Computed values

A defect pair of a N atom occupying an O lattice site and the Cu interstitial in α-quartz silicon(IV) oxide [No. 154] (charge +1, spin 1/2, about C1 symmetry, nucleus: O with 2 Si at 1.63 to 1.67 Å and 1 Cu at 2.31 Å, 2.31 Å from the atom with the most spin) was studied in r2SCAN on HSE06 geometries, where its quadrupole coupling eQVzz/h of ¹⁷O equals -4.54 MHz and its net spin on the atom (in its Voronoi cell) equals 0.043 electrons.

Fe on Hf's site in HfZrO4 [Pc] (polar orthorhombic phase, Hf and Zr in alternate (001) planes, charge 0, spin 3, about C1 symmetry, nucleus: O with 2 Zr at 2.02 to 2.15 Å and 1 Fe at 2.03 Å, 2.03 Å from the atom with the most spin) was studied in HSE06 (remark: a lower, rearranged state exists; the sign means little, as η is near 1), where its quadrupole coupling eQVzz/h of ¹⁷O equals -2.05 MHz and its field-gradient asymmetry η equals 0.96.

Within r2SCAN on HSE06 geometries, a vacancy on the Hf sublattice in zircon-type hafnium(IV) silicate (charge +1, spin 1/2, about C1 symmetry, nucleus: O with 1 Si at 1.60 Å and 2 Hf at 2.14 to 2.29 Å, 2.76 Å from the atom with the most spin) (remark: the state is in doubt) is found to have a quadrupole coupling eQVzz/h of ¹⁷O of -2.55 MHz and a net spin on the atom (in its Voronoi cell) of 0.036 electrons.

Within PBEsol on HSE06 geometries, a Si atom occupying an Al lattice site in alpha-aluminum(III) oxide [No. 167] (charge 0, spin 1/2, about C3 symmetry, nucleus: O with 1 Si at 1.73 Å and 3 Al at 1.88 to 2.10 Å, 1.73 Å from the atom with the most spin, mean of 3 alike) (remark: this charge is never the stable one; the sign means little, as η is near 1) is found to have a quadrupole coupling eQVzz/h of ¹⁷O of -2.85 MHz.

Within r2SCAN on HSE06 geometries, a C atom occupying an O lattice site in MgO (magnesium monoxide) (charge +2, spin 1, about C2v symmetry, nucleus: O with 6 Mg at 2.08 to 2.14 Å, 3.27 Å from the atom with the most spin, mean of 4 alike) (remark: this charge is never the stable one) is found to have a quadrupole coupling eQVzz/h of ¹⁷O of -0.48 MHz and a net spin on the atom (in its Voronoi cell) of 0.010 electrons.

Within r2SCAN on HSE06 geometries, the B interstitial in monoclinic hafnium(IV) oxide [No. 14] (charge -2, spin 1/2, about C1 symmetry, nucleus: O with 3 Hf at 2.02 to 2.13 Å, 2.68 Å from the atom with the most spin) (remark: this charge is never the stable one) is found to have a quadrupole coupling eQVzz/h of ¹⁷O of 0.83 MHz and a net spin on the atom (in its Voronoi cell) of 0.033 electrons.

Al on Ti's site next to a vacancy of O in rutile TiO2 [P42/mnm] (charge 0, spin 1/2, about C1 symmetry, nucleus: O with 3 Ti at 1.86 to 2.00 Å, 2.0 Å from the atom with the most spin) was studied in r2SCAN on HSE06 geometries (remark: the sign means little, as η is near 1), where its quadrupole coupling eQVzz/h of ¹⁷O equals 1.03 MHz.

Within r2SCAN on HSE06 geometries, a defect pair of a Si atom occupying a Zn lattice site and a vacancy on the Zn sublattice in ZnO (zinc monoxide) (charge +1, spin 1/2, about C1 symmetry, nucleus: O with 4 Zn at 1.97 to 1.98 Å, 3.01 Å from the atom with the most spin) is found to have a quadrupole coupling eQVzz/h of ¹⁷O of -0.61 MHz and a net spin on the atom (in its Voronoi cell) of 0.037 electrons.

A Cu atom occupying a Zr lattice site in m-zirconium(IV) oxide (charge +2, spin 3/2, about C1 symmetry, nucleus: O with 2 Zr at 2.08 to 2.11 Å and 1 O at 2.28 Å, 2.73 Å from the atom with the most spin) was studied in r2SCAN on HSE06 geometries (remark: a lower, rearranged state exists; the ground state is unsure), where its quadrupole coupling eQVzz/h of ¹⁷O equals -10.9 MHz and its net spin on the atom (in its Voronoi cell) equals 0.689 electrons.

Within r2SCAN on HSE06 geometries, a defect pair of a Sn atom occupying an In lattice site and a vacancy on the Ga sublattice in InGaZnO4 (indium gallium zinc oxide) [No. 10] (Ga and Zn ordered in rows, charge -1, spin 1/2, on the In site with 6 O at a mean 2.19 Å, about C1 symmetry, nucleus: O with 2 Zn at 1.97 to 1.98 Å and 1 Ga at 2.14 Å, with the most spin) is found to have a quadrupole coupling eQVzz/h of ¹⁷O of -12.1 MHz and a net spin on the atom (in its Voronoi cell) of 0.771 electrons.

Within r2SCAN on HSE06 geometries, a defect pair of a C atom occupying a N lattice site and a vacancy on the N sublattice in Si2N2O (disilicon dinitride oxide) [No. 36] (charge +3, spin 1/2, about C1 symmetry, nucleus: O with 2 Si at 1.61 to 1.64 Å, 2.76 Å from the atom with the most spin) is found to have a quadrupole coupling eQVzz/h of ¹⁷O of -5.02 MHz and a net spin on the atom (in its Voronoi cell) of 0.024 electrons.

Within r2SCAN on HSE06 geometries, a vacancy on the Ti sublattice in tetragonal strontium titanium trioxide (charge -3, spin 1/2, about C1 symmetry, nucleus: O with 1 Ti at 1.94 Å and 4 Sr at 2.44 to 3.05 Å, with the most spin) (remark: this charge is never the stable one; some of the distortion may be the host's own) is found to have a quadrupole coupling eQVzz/h of ¹⁷O of -11.6 MHz and a net spin on the atom (in its Voronoi cell) of 0.663 electrons.